Simulation summary

[r2SCAN+rVV10 with HSE06 band edges] Im-3m Mo(110) on C2/m Ga2O3(100) (remark: this method failed a lab check: a barrier's change between two metals on one substrate): n-type barrier height = 0.149 eV, p-type barrier height = 4.02 eV
[r2SCAN+rVV10 with HSE06 band edges] hexagonal MnAs (10-10) on cubic SrTiO3 (110) (remark: this method failed a lab check: a barrier's change between two metals on one substrate): n-type barrier height = 0.132 eV, p-type barrier height = 3.20 eV
[r2SCAN+rVV10 with HSE06 band edges] tetragonal IrO2 (100) on orthorhombic CaSc2O4 (100), lattice match 3 (remark: this method failed a lab check: a barrier's change between two metals on one substrate): n-type barrier height = 3.72 eV, p-type barrier height = 1.48 eV
[r2SCAN+rVV10 with HSE06 band edges] cubic Ag (111) on cubic BAs (111)B, lattice match 2 (remark: this method failed a lab check: a barrier's change between two metals on one substrate): n-type barrier height = 1.51 eV, p-type barrier height = 0.246 eV
[r2SCAN+rVV10 with HSE06 band edges] Cmcm YGe3(021) on F-43m SiGe(110) (remark: this method failed a lab check: a barrier's change between two metals on one substrate): n-type barrier height = 0.485 eV, p-type barrier height = 0.523 eV
[r2SCAN+rVV10 with HSE06 band edges] cubic Au (100) on tetragonal InGaP2 (001) [zincblende (100)], lattice match 4 (remark: this method failed a lab check: a barrier's change between two metals on one substrate): n-type barrier height = 1.12 eV, p-type barrier height = 0.659 eV
[r2SCAN+rVV10 with HSE06 band edges] P63/mmc Cr2AlC(0001) on F-43m ZnS(110), fit 3 (remark: this method failed a lab check: a barrier's change between two metals on one substrate): n-type barrier height = 0.985 eV, p-type barrier height = 2.42 eV
[r2SCAN+rVV10 with HSE06 band edges] P63/mmc Ru(0001) on Fm-3m Li2Te(111) (remark: this method failed a lab check: a barrier's change between two metals on one substrate): n-type barrier height = 0.625 eV, p-type barrier height = 2.29 eV
[r2SCAN+rVV10 with HSE06 band edges] Fm-3m Ag(100) on I-42m Cu2CdGeTe4(001) (remark: this method failed a lab check: a barrier's change between two metals on one substrate): n-type barrier height = 0.131 eV, p-type barrier height = 0.394 eV
[r2SCAN+rVV10 with HSE06 band edges] Pm-3m TbHg(100) on Fm-3m MgO(100) (remark: this method failed a lab check: a barrier's change between two metals on one substrate; 4f levels left out): n-type barrier height = 1.70 eV, p-type barrier height = 4.99 eV
[r2SCAN+rVV10 with HSE06 band edges] V(110) on ZrO2(−111) (baddeleyite structure): n-type barrier height = 1.31 eV
[r2SCAN+rVV10 with HSE06 band edges] cubic Ag (111) on trigonal MgO2H2 (0001) (remark: this method failed a lab check: a barrier's change between two metals on one substrate): n-type barrier height = 4.80 eV, p-type barrier height = 1.75 eV
[r2SCAN+rVV10 with HSE06 band edges] cubic Au (100) on rhombohedral CuAlO2 (01-12) (remark: this method failed a lab check: a barrier's change between two metals on one substrate): n-type barrier height = 2.00 eV, p-type barrier height = 1.50 eV
[r2SCAN+rVV10 with HSE06 band edges] cubic Cu (111) on cubic HgF2 (111) (remark: this method failed a lab check: a barrier's change between two metals on one substrate): n-type barrier height = 0.0660 eV, p-type barrier height = 2.42 eV
[r2SCAN+rVV10 with HSE06 band edges] cubic Ag (111) on monoclinic BiVO4 (110) (remark: this method failed a lab check: a barrier's change between two metals on one substrate): n-type barrier height = 0.642 eV, p-type barrier height = 2.50 eV
[r2SCAN+rVV10 with HSE06 band edges] cubic Co (111) on hexagonal BaAgSb (0001) (remark: this method failed a lab check: a barrier's change between two metals on one substrate): n-type barrier height = 0.835 eV, p-type barrier height = -0.480 eV
[r2SCAN+rVV10 with HSE06 band edges] NiAl (110) contact to WSSe monolayer (Se side down) (remark: this method failed a lab check: a barrier's change between two contacts, against spectra): n-type barrier height = 1.40 eV, p-type barrier height = 0.532 eV
[r2SCAN+rVV10 with HSE06 band edges] hexagonal Pm (0001) on cubic CaO (100) (remark: this method failed a lab check: a barrier's change between two metals on one substrate; 4f levels left out): n-type barrier height = 0.988 eV, p-type barrier height = 4.32 eV
[r2SCAN+rVV10 with HSE06 band edges] tetragonal In (101) on tetragonal CuAlS2 (101) (remark: this method failed a lab check: a barrier's change between two metals on one substrate): n-type barrier height = 1.40 eV, p-type barrier height = 1.74 eV
[r2SCAN+rVV10 with HSE06 band edges] Cmcm YGe(010) on Fd-3m C(110), fit 2 (remark: this method failed a lab check: a barrier's change between two metals on one substrate): n-type barrier height = 4.39 eV, p-type barrier height = 0.917 eV
[r2SCAN with HSE06 band edges] C49-TiSi2 on a BP (001) substrate (remark: this method failed a lab check: a barrier's change between two contacts on one III–V crystal; this method failed a lab check: a barrier's change between two nitrides or other such compounds on Si or Ge): n-type barrier height = 0.942 eV, p-type barrier height = 1.00 eV
[r2SCAN+rVV10 with HSE06 band edges] hexagonal C (0001) on cubic K2O (111) (remark: this method failed a lab check: a barrier's change between two metals on one substrate): n-type barrier height = 2.52 eV, p-type barrier height = 0.692 eV
[r2SCAN+rVV10 with HSE06 band edges] VSe2 contact to PtTe2 monolayer (remark: this method failed a lab check: a barrier's change between two contacts, against spectra): n-type barrier height = 0.812 eV, p-type barrier height = -0.161 eV
[r2SCAN+rVV10 with HSE06 band edges] Fm-3m Cu(100) on R-3 CaSnF6(11-20) (remark: this method failed a lab check: a barrier's change between two metals on one substrate): n-type barrier height = 0.793 eV, p-type barrier height = 7.18 eV